Compound & Space group & Functional & Absorption of a small sphere in water (400 to 700 nm) [μm²/μm³] & Absorption of a small sphere in water (700 to 1350 nm) [μm²/μm³] \\
\hline
Sc$_{2}$Sr$_{2}$Sb$_{2}$S & I4/mmm, tetragonal & r2SCAN+rVV10 & 12 & 8.3 \\
RhZr$_{4}$C$_{2}$ & Cmcm, orthorhombic & r2SCAN & 16 & 5.7 \\
In$_{2}$Sr$_{3}$Si$_{4}$ & C2/m, monoclinic & r2SCAN & 9.7 & 3.0 \\
Sn$_{2}$CuSc & Cmcm, orthorhombic & r2SCAN & 14 & 4.0 \\
GaCuRhMn & F$\bar{4}$3m, cubic & r2SCAN & 16 & 5.9 \\
TlLiRbSe$_{2}$ & C2/m, monoclinic & r2SCAN+rVV10 & 9.5 & 13 \\
Sn$_{4}$AgCa$_{5}$ & P4/mmm, tetragonal & r2SCAN & 29 & 3.5 \\
InMg$_{2}$Ge & P2$_{1}$/m, monoclinic & r2SCAN & 8.8 & 3.9 \\